Simulation summary

We ran r2SCANh on BeZn3S4 in R3m, #160 and found that its calculated smallest direct gap is 3.84 eV, its theoretical density is 3.78 g/cm³ and its signed distance to the hull of all other phases (positive above) is 39 meV atom⁻¹. When Li3Zr4Ni4In3Sn in R3m (temperature: 300, bands: hse06, carriers: electrons, doping: 19) is calculated with perturbation theory (r2SCAN), the electronic relative permittivity ε_el provided to AMSET is 22.4. When NaBC in P63/mmc, #194 (temperature: 300) is calculated with r²SCAN, the lattice thermal conductivity along the most conductive direction at 300 K (BTE, r2SCAN) is 114.53 W/(m·K), the isotropic average of the lattice thermal conductivity tensor at 300 K without isotopic disorder (phonon Boltzmann equation, r2SCAN meta-GGA) is 95.35 W/(m·K), the four-phonon contribution to the total scattering rate of heat-carrying phonons at 300 K (BTE, r2SCAN) is 9.6 %, the phonon MFP at 50% of cumulative κ_L at 300 K from the Boltzmann transport equation with r2SCAN is 52.5 nm, the κ_ph,a (300 K, r2SCAN BTE) is 114.53 W/(m·K) and the κ_lat,b (300 K, BTE, r2SCAN) is 114.53 W/(m·K). When InTl2AsS3 in P213, #198 (temperature: 300, mass of: In, mass: 204.4) is calculated with Boltzmann equation in PET-MAD, on a structure that the potential relaxed and DFT didn't, with In's mass set to 204.4, the mean relative phonon linewidth at 300 K (BTE, machine-learning potential, one element's mass changed) is 9.63 %. When CrCuO4 in Cmcm, #63 is calculated with r2SCAN+U, the modulus of rigidity is 40 GPa and the tensile modulus is 104 GPa. When Al2Mn3Si4 in I4/mmm, #139 is calculated with r²SCAN, the theoretical density is 5.20 g/cm³, the cohesive energy (E_coh) is 4.21 eV atom⁻¹ and the D(E_F) is 0.141 per eV per atom. When SnPb2GeTe4 in Cm, #8 is calculated with r2SCAN+rVV10, the modulus of rigidity is 21 GPa and the tensile modulus is 52 GPa. When NaNbTe2 in P63/mmc is calculated with r2SCAN+rVV10, the volume is 25.1 Å³ per atom. When AuKH3 in Cmmm, #65 is calculated with r2SCAN+rVV10, the theoretical density is 5.62 g/cm³, the signed distance to the hull of all other phases (positive above) is 48 meV atom⁻¹ and the cohesive energy (E_coh) is 2.53 eV atom⁻¹. We ran HSE on Ba2ErTaO6 in I4/m (remark: 4f levels left out) and found that its calculated smallest direct gap is 5.07 eV and its calculated band-gap energy (incl. SOC) is 4.96 eV. We ran r²SCAN on Au12Re3WTa8 in P4/mmm, #123 and found that its magnetization M is 0.00 μB per atom. We ran GGA-PBEsol on AlB2-type VB2 and found that its electrical resistivity at 300 K is 7.4 micro-ohm cm. In experiments on it, the resistivity is 16 μΩ cm (AlB2 type, 293 K). When the (103) surface plane of ZnSiSe3 in I-42d, #122 is calculated with r2SCAN+rVV10, the γ_surf is 0.53 J/m2. We ran r2SCAN+rVV10 on AlInTe2 in I-42d, #122 and found that its calculated band gap is 1.39 eV. When GaNaGeAs2 in R3m, #160 is calculated with HSE, the calculated band gap is 0.60 eV. When Sn2HfSe4 in Pbam, #55 is calculated with r2SCAN+rVV10, the volume is 28.4 Å³ per atom. When AlSbO4 in Cmmm (gap: G0W0, wavelength: 589, thickness: 500) is calculated with G0W0 from r2SCAN, the calculated G0W0 band gap to which the spectrum is shifted is 4.70 eV and the calculated G₀W₀ quasiparticle band gap is 4.70 eV. We ran r2SCAN+U on MnMgB2O5 in P-1, #2 and found that its K_0 is 124 GPa. We ran r²SCAN on the (105) surface plane of Zn2RbSb2 in I4/mmm, #139 and found that its γ_surf is 0.35 J/m2. We ran r2SCAN+rVV10 on W3BS8 in Pmc21, #26 and found that its theoretical density is 5.29 g/cm³, its signed distance to the hull of all other phases (positive above) is 26 meV atom⁻¹ and its cohesive energy (E_coh) is 5.45 eV atom⁻¹. When W3Si2O12 in C2/c, #15 (temperature: 300) is calculated with r2SCAN+U (remark: without scattering by spins), the phonon thermal conductivity κ_ph in the direction where it is highest, from the Boltzmann equation with r2SCAN+U at 300 K is 1.63 W/(m·K), the orientation-averaged κ_ph at 300 K with all elements monoisotopic (Boltzmann transport, r2SCAN with a Hubbard U correction) is 1.39 W/(m·K), the r2SCAN+U phonon thermal conductivity in the a direction at 300 K from Boltzmann transport theory is 1.62 W/(m·K), the r2SCAN+U phonon thermal conductivity in the b direction at 300 K from the Boltzmann transport equation is 1.35 W/(m·K) and the c-axis lattice thermal conductivity at 300 K from the Boltzmann transport equation with r2SCAN+U is 1.41 W/(m·K). When HfOS in P4/nmm, #129 is calculated with r2SCAN+rVV10, the volume is 13.4 Å³ per atom. We ran r²SCAN on the (110) surface of RuAl3 in Pm-3m and found that its γ_surf is 1.28 J/m2. We ran r²SCAN on HfC2N4 in Pbcn, #60 and found that its energy separation to the next conduction band at the CBM is 0.45 eV, its minimum VB1–VB2 splitting over states near the VBM is 0.05 eV, its smallest principal effective mass of holes is 0.67 m_e, its highest hole effective mass in any crystal direction is 6.85 m_e, its depth of the highest opposite-spin valence state below the valence band maximum is 0.00 eV and its VB1–VB2 splitting at the VBM is 0.30 eV.